Computed values

Cs2KMoBr3F3 (space group Fmm2) was studied in HSE, where its volume equals 29.4 Å³ per atom.

Within RPA@PBEsol, B<sub>6</sub>GaIn<sub>2</sub> (space group R-3m) (remark: doubtful: it includes the strain energy of another functional's geometry) is found to have a formation energy of 0.46 eV per atom.

Within HSE, CuTaTi (space group P4/nmm) is found to have a density of states within about 0.2 eV of the Fermi level of 0.724 states/eV per atom.

CuRuSi<sub>2</sub>Sr (space group I-4m2) was studied in AM05, where its volume equals 17.1 Å³ per atom.